Crystal, Symmetry, System, Method, WF [eV]
(100)-oriented monoclinic Bi₃Sb₂Te₂ surface, C2/m, slab thickness = 14.4 Å, PBEsol, 4.13
Co2PdAl3, P4/mmm, "(110) surface, 4.0 Å film", r²SCAN, 4.81